Calculated properties

r²SCAN gives Al diffusion along the Σ11 (113)[1-10] symmetric tilt grain boundary in bcc Mo (remark: this method missed its lab check) a ΔE for moving the solute from its most stable bulk Mo site to the segregation site (negative = downhill) of -0.47 eV. r²SCAN+rVV10 gives Ca-Si co-doped wurtzite AlN with 16.7% Ca and 16.7% Si on the cation sites ((0001) film, +2% biaxial strain, Al32Ca8Si8N48 SQS cell, homogeneous polarization switching via the h-BN-like structure) a cell volume per cation at the saddle point of 20.59 Å³, a c/a at the transition state of 1.393 and a theoretical E_gap (at the transition state) of 2.93 eV. r²SCAN+rVV10 gives a free-standing (101) film of 6 cation layers cut from anatase (I41/amd) TiO2 (2×1 cell, bare, doped with 1 Zn for Ti and 1 O vacancy per 39 Å² cell, dopants in the middle layers) (remark: not checked against measurements) a solution energy (taking up wurtzite ZnO and giving off rutile TiO2) of 1.883 eV per Zn and an absolute change in vacuum-level offset upon doping of 0.08 eV. HSE06 ΔSCF predicts that an N atom (bonded to 4 Si at 1.82 to 1.99 Å; 4.8 Å from the defect's centre; 3.6 Å into the amorphous Si3N4 from the interface at the metal face (0001) of Al0.25Ga0.75N) at an N vacancy (charge +3; 1.2 Å into the amorphous Si3N4 from the interface at the metal face (0001) of Al0.25Ga0.75N) in a stack of Si3N4/Al0.25Ga0.75N (polar faces) (remark: atoms' shifts narrowly missed their lab check; one small model of the interface; includes this model's interface dipole) has a shift in the nitrogen 1s core-electron binding energy from its mean inside the pristine Al0.25Ga0.75N of 2.38 eV. r²SCAN ΔSCF on r²SCAN+rVV10 geometries gives a Xe atom (no bond to the surface) of reacted XeF2 (split into Xe (with no bond to the surface) and 2 × F (on Hf)) on hydroxylated m-HfO2(-111) surface with terminal OH, bridging OH and H2O coverages of 2.3, 2.3 and 2.3 nm⁻² (θ = 0.76 nm⁻²) (remark: its lab check passed, but had no case like this; other products may be lower) a Xe 3d5/2 binding energy (referenced to the vacuum level of the adsorbate-free surface, calibrated to one measured line) of 675.59 eV. r²SCAN gives Pd2Si (space group P-62m) (Fe2P-type structure, in tension along [10-10], other stresses relaxed) (remark: past the first instability in r2SCAN) a d(Pd–Si) of the most stretched bond at tensile strain ε = 35% of 3.557 Å, a d(Pd–Si) of the most stretched bond at tensile strain ε = 37.5% of 3.666 Å, a d(Pd–Si) of the most stretched bond at tensile strain ε = 40% of 3.773 Å, a d(Pd–Si) of the most stretched bond at tensile strain ε = 42.5% of 3.880 Å, a d(Pd–Si) of the most stretched bond at tensile strain ε = 45% of 3.989 Å and a d(Pd–Si) of the most stretched bond at tensile strain ε = 47.5% of 4.106 Å. LAK on r²SCAN geometries predicts that an O atom (bonded to 1 In, 2 Ga and 1 Zn; 2.62 Å from the defect) at an O vacancy with two H 2.2 and 4.7 Å away (charge +2; as one H on metal and a hydroxyl; the missing O was bonded to 2 In, 1 Ga and 1 Zn; the metals nearest to the vacant site are Zn at 2.0 Å, Ga at 2.1 Å, In at 2.5 Å, In at 2.9 Å and Ga at 3.2 Å) in amorphous In-Ga-Zn oxide (In:Ga:Zn = 1:2:1) (remark: such values missed their lab check; a learned potential made the glass) has a NQCC C_Q for ¹⁷O of 2.83 MHz. rev-vdW-DF2//r²SCAN+rVV10 gives the reaction GeCl3* + H* → GeCl2* + HCl(g) (elimination from an adsorbed fragment; the group's Cl leaves with the other site's H) at neighbouring atoms of two dimers in one row (Ge-GeCl3 and Ge-H) on otherwise hydrogen-covered, 2×1-reconstructed (001) surface of silicon (slab area 2.36 nm² per cell) (remark: not checked against measurements; the path ends above the lowest product, and the step's own rise may be far lower; the path's product lies well above the lowest) an overall ΔE‡ including the desorption step (greatest rise from any state to any that follows it) of 2.07 eV. r²SCAN on HSE06 geometries gives Si-site Ru in 4H-SiC (4H polytype, charge +1, spin 1/2, on the hexagonal site of Si, about C1 symmetry, nucleus: Si with 4 C at 1.87 to 1.92 Å, 3.1 Å from the atom with the most spin) (remark: sensitive to the k-mesh) a Voronoi atomic spin population ρ of 0.019 electrons. r²SCAN gives an ordered alloy with Sn substituting for 1 of 16 Ru atoms in Ru (space group P6_3/mmc, hexagonal) (charge-neutral Ru15Sn cell with P-6m2 symmetry, under [0001] uniaxial tensile stress, remaining stresses zero) (remark: run without spin, though a magnetic state lies lower at the highest stress) a lateral strain ε_lat normal to the plane containing the load axis and [2-1-10] at 1% longitudinal tensile strain of -0.2 %, a lateral strain ε_lat normal to the plane containing the load axis and [2-1-10] at 2.5% longitudinal tensile strain of -0.6 %, a lateral strain ε_lat normal to the plane containing the load axis and [2-1-10] at 5% longitudinal tensile strain of -1.1 %, a lateral strain ε_lat normal to the plane containing the load axis and [2-1-10] at 7.5% longitudinal tensile strain of -1.5 %, a lateral strain ε_lat normal to the plane containing the load axis and [2-1-10] at 8.8% longitudinal tensile strain of -1.7 % and a lateral strain ε_lat normal to the plane containing the load axis and [2-1-10] at 10% longitudinal tensile strain of -2.0 %. HSE06 predicts that Ga-site Mn complexed with F at an interstitial site in GaN (charge 0, spin 3/2, about Cs symmetry, nucleus: Mn with 1 F at 1.82 Å and 4 N at 1.92 to 2.02 Å, part of the defect and with the most spin) (remark: transition-metal guests' couplings missed their lab check; the orbital term is left out, and may be large) has a principal value of A(⁵⁵Mn) with the smallest absolute value of -49.9 MHz, a ⁵⁵Mn principal hyperfine coupling constant of intermediate magnitude of -90.4 MHz, a ⁵⁵Mn principal hyperfine coupling constant (largest in magnitude) of -130 MHz and a core contribution to the isotropic hyperfine coupling A_iso(⁵⁵Mn) of -273 MHz. r²SCAN-D4//ωB97X-D3(BJ) gives gaseous SnMe3(NiPr2) (name: (diisopropylamido)trimethyltin) (remark: not checked against measurements; the ion is at best metastable) an adiabatic electron affinity (EA_a) of -0.31 eV and a negative-ion vertical detachment energy of 0.95 eV. PBEsol on HSE06 geometries gives Si-site B complexed with Na at an interstitial site in alpha-quartz SiO2 (charge +1, spin 1/2, about C1 symmetry, nucleus: Si with 4 O at 1.61 to 1.62 Å, 3.82 Å from the atom with the most spin) (remark: not fully relaxed; the isotropic part lacks core polarization) a ²⁹Si Fermi contact term of 4.87 MHz and an anisotropic part b of the silicon-29 hyperfine interaction (where A∥ = a + 2b) of -0.55 MHz. r²SCAN with semicore states gives an In atom (bonded to 5 O at 2.06 to 2.21 Å) in amorphous In-Zn oxide (In:Zn = 1:5) (defect-free, quenched sample 6) (remark: such values missed their lab check, which had only other elements; a learned potential made the glass; the sign means little, as η is near 1) a C_Q (e²qQ/h) of ¹¹⁵In of 192 MHz. LAK on r²SCAN geometries predicts that an O atom (bonded to 2 In and 2 Zn; 3.15 Å from the defect) at an O vacancy holding two H (charge 0; as two H on metals; the missing O was bonded to 1 In and 2 Zn; nearest metals Zn at 2.0 Å, In at 2.0 Å, Zn at 2.3 Å, In at 3.2 Å and Ga at 3.5 Å) in a-InGaZnO (In:Ga:Zn = 3:1:2) (remark: such values missed their lab check; a learned potential made the glass) has a NQCC C_Q for ¹⁷O of 2.50 MHz. rev-vdW-DF2 predicts that Pt(111) with adsorbed SiFCH3 (remark: this method missed its lab check) has a reaction energy of formation from gaseous CH4, SiH4, HF and H2 of -3.11 eV. LAK on r²SCAN geometries predicts that a Ga atom (bonded to 4 O at 1.81 to 1.94 Å) in amorphous In-Ga-Zn oxide (In:Ga:Zn = 1:4:1) (defect-free, quenched sample 4) (remark: such values missed their lab check; a learned potential made the glass) has a ⁷¹Ga QCC (C_Q) of 19.4 MHz. r²SCAN gives Fe diffusion via vacancies in CoSi2 (space group Fm-3m, cubic) (substitutional on the Co site, paired with V_Co) (remark: this method missed its lab check; an upper bound; a lower path may be missing) an activation energy of diffusion at a fixed vacancy concentration of 2.22 eV. r²SCAN+rVV10 predicts that a Pca2_1 Hf0.5Zr0.5O2(111) ferroelectric capacitor with Rh(111) electrodes under short-circuit boundary conditions (6 cation planes thick, ordered alloy, fcc Rh strained to fit the film, abrupt single-domain model, polarization counted from cubic fluorite, with 1/2 H added for each outermost cation at its top interface, polarized away from the top interface, at the interface that the polarization points toward) (remark: not checked against measurements) has a d_int (last cation plane of the film to first plane of the electrode) of 2.74 Å, a first-layer buckling of the electrode of 0.18 Å, a Bader charge summed over the near half of the electrode, per interface area of -1.10 e/nm², an average net Bader charge of the outermost O in the film of -1.25 e and a maximum O–cation rumpling at the film's termination (positive for O outward) of 0.78 Å. binary-encounter-Bethe (BEB) theory on G0W0 levels//ωB97X-D3(BJ) gives gaseous CrO2(NH2)2 (name: diamidodioxochromium) (remark: not checked against measurements; a structure keeps a stray imaginary mode) a k_ion (Maxwellian electrons, kBT = 2 eV) of 2.4e-16 m³/s, a k_ion (Maxwellian electrons, kBT = 3 eV) of 2.1e-15 m³/s, a k_ion (Maxwellian electrons, kBT = 5 eV) of 1.4e-14 m³/s and a k_ion (Maxwellian electrons, kBT = 10 eV) of 7.6e-14 m³/s. RPBE//r²SCAN+rVV10 predicts that the etch step CCl4(g) → CCl3 (on 2 Rh) + Cl (on 3 Rh), where the CCl3 is held only through its Cl, with no bond from its C to the surface (CCl4 breaking its C-Cl bond) on Rh(111) at zero adsorbate coverage (0.99 nm^2 surface supercell) (remark: not checked against measurements; a far lower form of the product probably exists; its electronic state is in doubt; r2SCAN+rVV10's magnetism here may be an artefact) has a reverse activation energy of 0.37 eV. HSE06 on r²SCAN geometries predicts that an In atom (bonded to 5 O; 3.26 Å from the defect) at interstitial H (charge +1; as a hydroxyl; nearest metals Zn at 2.3 Å, Zn at 2.4 Å, Zn at 2.6 Å, In at 2.8 Å and Zn at 3.0 Å) in a-InGaZnO (In:Ga:Zn = 5:1:3) (remark: such values missed their lab check, which had only other elements; a learned potential made the glass) has a C_Q (e²qQ/h) of ¹¹⁵In of -234 MHz. LAK on r²SCAN geometries predicts that a Ga atom (bonded to 4 O at 1.80 to 1.90 Å) in amorphous In-Ga-Zn oxide (In:Ga:Zn = 2:1:2) (defect-free, quenched sample 5) (remark: such values missed their lab check; a learned potential made the glass) has a ⁷¹Ga QCC (C_Q) of -18.5 MHz. LAK on r²SCAN geometries gives an O atom (bonded to 4 Ga at 1.96 to 2.11 Å) in amorphous Ga2O3 (a-Ga2O3) (defect-free, melt-quenched sample 7) (remark: such values missed their lab check; a learned potential made the glass) a NQCC C_Q for ¹⁷O of -1.17 MHz. harmonic transition-state theory on r²SCAN+rVV10//rev-vdW-DF2 predicts that the reaction cyclo[C(CH2O)CHCHCHCH]* → cyclo[C(CH2)CHCHCHCH]* + O* on Ir(100) (remark: the same calculation in rev-vdW-DF2 missed its lab check on barriers; the barrier may be too low, as DFT didn't follow the whole path) has a base-10 logarithm of the forward reaction rate constant in s⁻¹ at 200 °C of 2.8, a base-10 logarithm of the forward reaction rate constant in s⁻¹ at 300 °C of 4.7, a base-10 logarithm of the forward reaction rate constant in s⁻¹ at 400 °C of 6.0 and a log10 of the reverse rate constant in s⁻¹ at 300 °C, per site at unit coverages of 1.8. PBEsol ΔSCF on HSE06 geometries gives an O atom (bonded to 2 In at 2.11 to 2.16 Å and 2 Hf at 2.20 to 2.25 Å; 2.4 Å from the defect's centre; 0.2 Å into the amorphous In2O3 from the interface) at an O vacancy (charge 0; 1.3 Å into the amorphous In2O3 from the interface) in a stack of amorphous HfO2 film on amorphous In2O3 (remark: atoms' shifts narrowly missed their lab check; one small model of the interface) an O 1s core-level shift relative to the same atom in the defect-free structure of 0.24 eV, an O 1s binding-energy shift excluding final-state screening, vs. the same atom with no defect of 0.41 eV and a contribution of final-state screening to the oxygen 1s XPS shift compared with the same atom without the defect of -0.17 eV. r²SCAN ΔSCF on r²SCAN+rVV10 geometries predicts that an S atom (bonded to C, and to Si and Ti of the surface) of intact adsorbed COS on clean (001) face of TiSi2 in the C54 structure (θ = 0.64 nm⁻²) (remark: not checked against measurements; the thin slab distorts; the surface is metastable, as it has a lower form; partly dissociated, with a bond stretched by over 18%) has a S 2p3/2 binding energy shift relative to S bonded to C in gas-phase COS (work function of the adsorbate-free surface added) of -4.71 eV, a S 2p3/2 BE shift, initial-state part (adsorbate-free surface WF added, reference: S bonded to C in gas-phase COS) of -0.74 eV and a S 2p3/2 BE shift due to final-state effects, referenced to S bound to C in COS vapor (WF of the adsorbate-free surface added to the BE) of -3.97 eV. r²SCAN gives one He atom captured by the Mo monovacancy in MoN (space group Pnma, orthorhombic) (He with 6 N and 4 Mo neighbors) (remark: not checked against measurements) a vacancy trapping energy of interstitial helium neglecting zero-point energy (positive when trapping is favorable) of 3.03 eV and a vacancy trapping energy of interstitial helium with zero-point correction (positive when trapping is favorable) of 3.08 eV. r²SCAN predicts that a Zn atom (bonded to 5 O and 1 H; to 5 O without the defect; 1.86 Å from the defect) at interstitial H (charge -1; as H on metal; nearest metals Zn at 1.6 Å, Zn at 1.9 Å, In at 2.0 Å, Zn at 2.2 Å and In at 3.4 Å) in a-InGaZnO (In:Ga:Zn = 5:1:6) (remark: such values missed their lab check; a learned potential made the glass; usually not the lowest form at this charge) has a ⁶⁷Zn quadrupolar coupling constant C_Q of 13.4 MHz and an EFG asymmetry parameter η of 0.09. HSE06 on r²SCAN geometries gives a Zn atom (bonded to 3 O; to 4 O without the defect; 1.65 Å from the defect) at an O vacancy (charge 0; the missing O was bonded to 1 In and 2 Zn; nearest metals Zn at 1.7 Å, In at 1.8 Å, Zn at 2.3 Å, Zn at 3.4 Å and Zn at 3.5 Å) in amorphous In-Zn oxide (In:Zn = 1:1) (remark: such values missed their lab check; a learned potential made the glass; the structure isn't a minimum in HSE06) a ⁶⁷Zn quadrupolar coupling constant C_Q of 21.5 MHz. r²SCAN gives interstitial O near the interface of amorphous SiO2 on amorphous InGaZnO4 (1.2 Å into the amorphous InGaZnO4 from interface 1, bonded to 1 In + 1 O at charge +2, bonded to 2 Ga + 1 In at charge -2) (remark: one site in one model; the defect moves or rebonds away from this site; the same calculation in HSE06 missed its lab check) a disproportionation energy U_eff for 2 D^q → D^(q+1) + D^(q−1), q = 0 of 0.87 eV. LC-ωPBE-D3(BJ)/SMD//B3LYP-D4 predicts that the hydrolysis of the Si-Si bond in SiH2(SiH3)-SiH3 (a cluster model of silicon) in aqueous solution (extra explicit H2O: 4, medium: pure water, mechanism: direct with no adduct) (remark: this method missed its lab check) has an effective activation Gibbs energy at 25 °C (maximum rise above the lowest preceding minimum, reactants included) of 135.7 kJ mol⁻¹ and a log10 of the per-bond transition state theory rate in s⁻¹ at 25 °C in pure H2O of -11.0.